First-principles data

HSE gives Cs<sub>2</sub>RbIn<sub>9</sub> in I-4m2, tetragonal (remark: doubtful: it includes the strain energy of another functional's geometry) an E<sub>form</sub> of -0.2 eV per atom. HSE predicts that neutral V<sub>N</sub> in RbC<sub>2</sub>N<sub>2</sub>I<sub>3</sub> in Pmmn, orthorhombic (32-site supercell) has a computed gap between the highest occupied and lowest unoccupied levels of 1.686 eV and a total spin magnetic moment of the cell of 1 μB. GGA-PBEsol predicts that Pt<sub>3</sub>Ni(11-20) in R-3m, rhombohedral (6.8-Å-thick slab) has a net spin moment of 0.4 μ_B/atom. LDA gives Mo<sub>Fe</sub> in epsilon-elemental iron (1/36 substitution) (remark: doubtful) a DOS within ~0.4 eV of E<sub>F</sub> of 1.869 states/eV per atom, a spin polarization near E<sub>F</sub> of -11.88 %, a total spin magnetic moment of the cell of 78.04 μB and a maximum local spin moment of 2.377 μB.